Ru4Al3Ge3 (Cmmm) | SCAN | D(E) averaged from about 0.4 eV below to about 0.4 eV above E_F 0.538 states/eV per atom